DFT results

We ran HSE06 on r²SCAN geometries on an O atom (bonded to 1 In and 2 Zn; 3.26 Å from the defect) at an O vacancy holding one H (charge +1; as H on metal; the missing O was bonded to 1 In, 1 Ga and 1 Zn; nearest metals Zn at 1.8 Å, Ga at 2.2 Å, In at 2.2 Å, Ga at 3.2 Å and Zn at 3.7 Å) in a-InGaZnO4 (low density, 4.75 g/cc) (remark: such values missed their lab check; a learned potential made the glass) and found that its ¹⁷O NMR quadrupolar coupling parameter C_Q is 5.91 MHz.